Computed values

CdTe(111)B/CaMg₂N₂(0001) heterojunction | r²SCAN+rVV10 with HSE06 band edges | barrier height for holes going from CdTe to CaMg₂N₂ -0.652 eV | barrier height for electrons going from CaMg₂N₂ to CdTe -2.67 eV